{"formula": "Sc2Ni6P5", "sg": "I4/mmm", "xc": "DFT-r2SCAN", "unscreened free-electron (Drude) plasma energy [eV]": 4.04, "lowest bare plasma energy over all polarisations [eV]": 3.57, "first (lowest) plasmon energy [eV]": 20.50, "−Re(ε)/Im(ε) at a wavelength of 633 nm": 0.07, "solar absorptance αs (opaque) [%]": 46, "visible light transmittance of a 10 nm film [%]": 32}
{"formula": "YRhCu", "sg": "P-6m2", "xc": "DFT-r2SCAN", "unscreened free-electron (Drude) plasma energy [eV]": 4.27, "lowest bare plasma energy over all polarisations [eV]": 3.57, "first (lowest) plasmon energy [eV]": 8.68, "solar absorptance αs (opaque) [%]": 43, "visible light transmittance of a 10 nm film [%]": 20, "width of the hyperbolic region [eV]": 0.00}
{"formula": "SmZnTl", "sg": "P6_3/mmc", "xc": "DFT-r2SCAN", "unscreened free-electron (Drude) plasma energy [eV]": 3.34, "lowest bare plasma energy over all polarisations [eV]": 2.17, "first (lowest) plasmon energy [eV]": 11.77, "−Re(ε)/Im(ε) at a wavelength of 633 nm": 0.05, "solar absorptance αs (opaque) [%]": 45, "visible light transmittance of a 10 nm film [%]": 31}
{"formula": "Mg3Ir2Cu", "sg": "Cmmm", "xc": "DFT-r2SCAN", "unscreened free-electron (Drude) plasma energy [eV]": 5.26, "lowest bare plasma energy over all polarisations [eV]": 4.22, "first (lowest) plasmon energy [eV]": 15.42, "−Re(ε)/Im(ε) at a wavelength of 633 nm": 0.45, "solar absorptance αs (opaque) [%]": 35, "visible light transmittance of a 10 nm film [%]": 26}
{"formula": "ScHf2Al9", "sg": "P4/mmm", "xc": "DFT-r2SCAN", "unscreened free-electron (Drude) plasma energy [eV]": 6.11, "lowest bare plasma energy over all polarisations [eV]": 5.96, "first (lowest) plasmon energy [eV]": 16.24, "solar absorptance αs (opaque) [%]": 37, "visible light transmittance of a 10 nm film [%]": 23, "width of the hyperbolic region [eV]": 0.00}
{"formula": "CaYCu2Ga4", "sg": "Amm2", "xc": "DFT-r2SCAN", "unscreened free-electron (Drude) plasma energy [eV]": 3.72, "lowest bare plasma energy over all polarisations [eV]": 3.62, "first (lowest) plasmon energy [eV]": 13.81, "−Re(ε)/Im(ε) at a wavelength of 633 nm": 0.08, "solar absorptance αs (opaque) [%]": 41, "visible light transmittance of a 10 nm film [%]": 20}
{"formula": "SrAu11Sn", "sg": "C2/m", "xc": "DFT-r2SCAN", "unscreened free-electron (Drude) plasma energy [eV]": 4.91, "lowest bare plasma energy over all polarisations [eV]": 4.35, "−Re(ε)/Im(ε) at a wavelength of 633 nm": 0.92, "solar absorptance αs (opaque) [%]": 29, "visible light transmittance of a 10 nm film [%]": 34, "width of the hyperbolic region [eV]": 0.00}
{"formula": "YbNiAl2", "sg": "Cmcm", "xc": "DFT-r2SCAN", "unscreened free-electron (Drude) plasma energy [eV]": 3.24, "lowest bare plasma energy over all polarisations [eV]": 2.92, "first (lowest) plasmon energy [eV]": 15.29, "−Re(ε)/Im(ε) at a wavelength of 633 nm": 0.12, "solar absorptance αs (opaque) [%]": 41, "visible light transmittance of a 10 nm film [%]": 28}